DFT (r2SCAN) gives InAlBi2 (space group R-3m) a calculated band gap of 0.0 eV.